{"compound": "amorphous In-Ga-Zn-O (In:Ga:Zn = 3:2:1)", "system": "O atom (neighbours Ga at 1.89 Å (which has 5 O), Ga at 1.92 Å (5 O), In at 2.13 Å (5 O); 2.59 Å from the defect) at an O vacancy holding one H (charge +1; as H on metal; the missing O was bonded to 3 In and 1 Ga; nearest metals Ga at 2.1 Å, In at 2.2 Å, In at 2.3 Å, In at 2.6 Å and Zn at 3.6 Å)", "method": "r2SCAN ΔSCF", "remark": "not checked against measurements; a learned potential made the glass; without the cell's charged background, about 0.2 eV higher per unit of positive charge", "O 1s core-level shift (CLS) from the mean O binding energy in the pristine film [eV]": -0.19}